First-principles data

ScTaO4 (scandium tantalate) [No. 7], neutral vacancy on the O sublattice (site 3 of 4), 24-atom cell, from the pure elements | PBEsol | formation energy: 5.8 eV
TiNbCN [I-4m2], neutral C vacancy (next to 2 Nb and 4 Ti), 32-atom cell, from the pure elements | PBE+D2 (remark: doubtful: it includes the strain energy of another functional's geometry) | formation energy: 1.4 eV